First-principles data

GGA-PBE predicts that InAuSb2 (P3m1, No. 156) has a formation energy of 0.06 eV per atom. AM05 gives 4H-germanium carbide (P63mc, No. 186) (started as P63mc) (remark: doubtful: it includes the strain energy of another functional's geometry) a formation energy of 0.39 eV per atom. Experimentally, WTe2 (Pmn21) has a formation enthalpy of -38 kJ/mol, or -0.131 eV/atom (single crystal, 298.15 K, fluorine combustion calorimetry). r2SCAN+rVV10 gives tungsten ditelluride (R3m, No. 160) a formation energy of -0.08 eV per atom. PET-OMat-S (machine-learned potential) predicts that CoPt2Fe (R-3m, No. 166) has a formation energy of -0.09 eV per atom.